First-principles data

Compound & Symmetry & measured & Functional & Remark & Enthalpy of formation [eV per atom] \\
\hline
PbO₂ & Pnma & PbO2 (tetragonal, P42/mnm): formation enthalpy = -277.4 kJ/mol (298 K) & r²SCAN & - & -0.90 \\
CdAl4As4Te & R3m & - & PET-OMat-S (machine-learned potential) & - & -0.42 \\
ZrTi₂CuO & I4/mcm & - & HSE06 & doubtful: it includes the strain energy of another functional's geometry & -1.15 \\
Ga4Al3Sb7 & R3m & - & TM & doubtful: it includes the strain energy of another functional's geometry & -0.06 \\